{"formula": "N on O's site near the interface of amorphous Al2O3 on amorphous InGaZn4O7", "case": "2.3 Å into the amorphous Al2O3 from interface 1, at a site bonded to 4 Al", "xc": "HISS", "remark": "one site in one model; the same calculation in HSE06 missed its lab check", "transition level above valence band of amorphous InGaZn4O7 (0/-1) [eV]": 2.32}
{"formula": "near-interface N_O in an a-HfO2/a-InGaZn4O7 stack", "case": "interface 2, depth 0.2 Å into a-InGaZn4O7, CN(Hf) = 2, CN(Zn) = 1", "xc": "TASK", "remark": "one site in one model; the glass itself may hold the carrier; the same calculation in HSE06 missed its lab check", "transition level above valence band of amorphous InGaZn4O7 (+1/0) [eV]": 1.42, "transition level above valence band of amorphous InGaZn4O7 (0/-1) [eV]": 1.76}